DFT results

formula	space group	system	method	remark	result
AgBS2	-	(100) film, about 13 Å thick (on the ordered crystal's own axes), with Se for the outermost S	SCAN+rVV10	-	EA 4.2 eV
SnAl2I6	R3	-	rev-vdW-DF2	-	E_f -0.8 eV atom⁻¹
TiW3N4	Imm2	(100) surface, 4.3 Å film	DFT-r2SCAN	-	workfunction 4.1 eV
GaNiZnO4	Imma	substitutional gold impurity at the zinc site, sublattice concentration 1/4	PBEsol+DMFT	-	largest paramagnetic-state d-shell local moment at long times 1.511 μB; largest instantaneous d-electron local moment 1.704 μB
Mg2Cd3SSe4	Cm	-	DFT-HSE06	-	calculated largest eigenvalue gap in the neighborhood of the Fermi level 2.035 eV; calculated highest occupied to lowest unoccupied eigenvalue gap 2.035 eV
Y2ZnMnO6	C2/m	neutral O interstitial, 40-atom cell	PBEsol+SOC	-	M_tot per cell 14 μB; largest on-site spin moment 2.688 μB; maximum absolute m_orb over all atomic sites 0.021 μB
BiLaTe	Pnma	neutral antisite bismuth on the tellurium sublattice, 24-atom simulation cell, with respect to the elemental phases	SOGGA	doubtful: it includes the strain energy of another functional's geometry	E_f 1.5 eV
NiBaO3	P63mc	substitutional calcium impurity at the barium site, sublattice concentration 1/6	r2SCANh	-	calculated largest eigenvalue gap in the neighborhood of the Fermi level 2.865 eV; calculated highest occupied to lowest unoccupied eigenvalue gap 2.865 eV
Sr2ZnNBi (010)	P21/m	d_slab = 4.2 Å	HISS	doubtful: it includes the strain energy of another functional's geometry	surface formation energy 0.6 J m⁻²
MoHfN2	P312	substitutional tungsten impurity at the molybdenum site (site 1 of 3), sublattice concentration 1/9	DFT-PBEsol	-	near-Fermi-level density of states (DOS, window half-width ≈ 0.4 eV) 0.312 states/eV per atom
cubic ZrC	-	substitutional cadmium impurity at the zirconium site, sublattice concentration 1/16	DFT-r2SCAN	-	substitution energy E_sub 6.8 eV
CuNi3Co3	P63/m	-	MACE-MPA-0 (machine-learned potential)	-	bulk modulus B 188 GPa